We ran optB88-vdW//rev-vdW-DF2 on N2O* on PF3-precovered Ru(0001), 2.9 PF3 nm⁻² (surface cell area 1.02 nm²) (remark: the same calculation in rev-vdW-DF2 missed its lab check on clean surfaces) and found that its binding energy to the surface (negative if bound) is -1.17 eV.

We ran rev-vdW-DF2 on CH3OH adsorbed on Mo(321) precovered with 2.4 (Cp) per nm² (1.67 nm² cell) (remark: this method missed its lab check on clean surfaces; the layer has a lower arrangement that the search missed) and found that its binding energy to the surface (negative if bound) is -0.63 eV.